Simulation summary

Compound	Space group	Case	Theory	Remark	Substitution energy [eV]
ordered Mg0.5Zn0.5Zr2	P4/mmm	Sc on the Zr site (Sc_Zr) (next to 4 Mg and 8 Zr), 1/16 substitution	MACE-MPA-0 (machine-learned potential)	-	-0.09
Ni2AgSn4	R-3m	Pt on the Ni site (Pt_Ni), 1/8 substitution	AM05	doubtful: it includes the strain energy of another functional's geometry	-0.60
AgInSe2	R-3m	Ta on the Ag site (Ta_Ag), 1/13 substitution	MS-B86bl	doubtful: it includes the strain energy of another functional's geometry	-0.48
Cs4Fe2O5	C2/c	Zn on the Fe site (Zn_Fe), 1/8 substitution	PBEsol	not the ground state	-0.39
Zr3AlC2 MAX phase	P63/mmc	Ru substituting for Al, 1 in 6	PET-OMat-S (machine-learned potential)	-	1.04
Rb2Cd5As4	Cmcm	In substituting for Cd (site 3 of 3), 1 in 20	HSE06	-	0.53
delafossite AgAlO2	R-3m	Ru on the Al site (Ru_Al), 1/7 substitution	LDA	doubtful: it includes the strain energy of another functional's geometry	6.41
Ba2ZrTiO6	Fm-3m	Sc on the Zr site (Sc_Zr), 1/4 substitution	MACE-MPA-0 (machine-learned potential)	-	1.22